At the DFT-PBE level, CuZnSe2 (R3m) (-2% biaxial strain in the (0001) plane) shows a density of states within about 0.2 eV of the Fermi energy of 0.501 states/eV per atom, a mean magnitude of the group velocity on the Fermi surface of 4.183 10⁵ m/s, an energy difference ΔE with respect to the unstrained lattice of 5.905 meV/atom and an average in-plane stress (tensile positive) of -2.159 GPa. At the DFT-r2SCAN level, TiNbCuAl5 (P4/mmm, no. 123) shows a density of states within about 0.2 eV of the Fermi energy of 0.675 states/eV per atom. At the DFT-PBE level, VTi3Si4 (Pmmm, no. 47) shows a density of states within about 0.2 eV of the Fermi energy of 0.647 states/eV per atom. According to r2SCAN+rVV10, Ti3WIrCu5 (Amm2, no. 38) has a density of states within about 0.2 eV of the Fermi energy of 0.641 states/eV per atom. At the SCAN level, Ta3Ni3GeSi2 (P-62m, no. 189) (at 12 GPa) shows a density of states within about 0.2 eV of the Fermi energy of 0.680 states/eV per atom. According to DFT-PBE, YAl2BSb4 (P3m1) (remark: doubtful) has a density of states within about 0.2 eV of the Fermi energy of 0.063 states/eV per atom. At the DFT-PBE level, Ta3TiC4 (Pmmm, no. 47) (uniaxial strain ε = +3% along [010]) (remark: doubtful: the k-mesh, or the interpolation on it, may be too coarse) shows a density of states within about 0.2 eV of the Fermi energy of 0.338 states/eV per atom. According to DFT (LDA), LiNiAl2 (Fm-3m, no. 225) has a density of states within about 0.2 eV of the Fermi energy of 0.248 states/eV per atom and a mean magnitude of the group velocity on the Fermi surface of 9.397 10⁵ m/s. According to PW91, AuCu3Sb4 (P2/m) has a density of states within about 0.2 eV of the Fermi energy of 0.435 states/eV per atom. According to AM05, Pb3Ge7 (R3m) has a density of states within about 0.2 eV of the Fermi energy of 0.153 states/eV per atom. At the DFT (LDA) level, Co3Au5 (P4mm) shows a density of states within about 0.2 eV of the Fermi energy of 1.035 states/eV per atom, a spin polarization around the Fermi energy of -66.31 % and a max. atomic spin moment ms of 1.742 μ_B. According to DFT (LDA), HfTiCN (R3m) has a density of states within about 0.2 eV of the Fermi energy of 0.298 states/eV per atom and a mean magnitude of the group velocity on the Fermi surface of 6.590 10⁵ m/s. According to DFT-r2SCAN, MoRuSi (F-43m) (on the lattice of MoCoSi) has a density of states within about 0.2 eV of the Fermi energy of 0.141 states/eV per atom. At the PBE+D3(BJ) level, NaGaSeTe (P-6m2) (on the lattice of InGaSeTe) shows a density of states within about 0.2 eV of the Fermi energy of 0.817 states/eV per atom. According to PBE+D3(BJ), germanium (R-3, no. 148) (at 8 GPa) has a density of states within about 0.2 eV of the Fermi energy of 0.122 states/eV per atom and an enthalpy relative to the diamond phase of -8.540 meV/atom. According to LAK, AuYO2 (P3m1, no. 156) has a density of states within about 0.2 eV of the Fermi energy of 0.229 states/eV per atom and a mean magnitude of the group velocity on the Fermi surface of 3.710 10⁵ m/s. At the DFT-r2SCAN level, RuCr2MoN4 (Pmm2) shows a density of states within about 0.2 eV of the Fermi energy of 0.589 states/eV per atom. At the DFT-PBE level, Hf2CN (P4/mmm, no. 123) (at 8 GPa) shows a density of states within about 0.2 eV of the Fermi energy of 0.215 states/eV per atom and a mean magnitude of the group velocity on the Fermi surface of 9.136 10⁵ m/s. At the DFT-r2SCAN level, Ti5CN4 (I4/m, no. 87) shows a density of states within about 0.2 eV of the Fermi energy of 0.376 states/eV per atom. At the rev-vdW-DF2 level, HfSi3C2Ge2 (P3m1, no. 156) (at 6 GPa) shows a density of states within about 0.2 eV of the Fermi energy of 0.405 states/eV per atom. At the DFT-PBE level, ordered Sn0.1Ge0.7Si0.2 (R3m, no. 160) (remark: doubtful) shows a density of states within about 0.2 eV of the Fermi energy of 0.045 states/eV per atom. According to rVV10, TiPtSe4 (P2/m, no. 10) (at the lattice parameters of NbPtSe4) (remark: doubtful) has a density of states within about 0.2 eV of the Fermi energy of 0.271 states/eV per atom. At the DFT-r2SCAN level, molybdenum phosphide (P-6m2, no. 187) shows a density of states within about 0.2 eV of the Fermi energy of 0.360 states/eV per atom and a mean magnitude of the group velocity on the Fermi surface of 6.604 10⁵ m/s. At the DFT-PBEsol level, a 2D slab of SnCuO2 (uniaxially strained by +1.6% along a shortest lattice vector, transverse dimensions unchanged) (remark: doubtful) shows a density of states within about 0.2 eV of the Fermi energy of 0.299 states/eV per atom.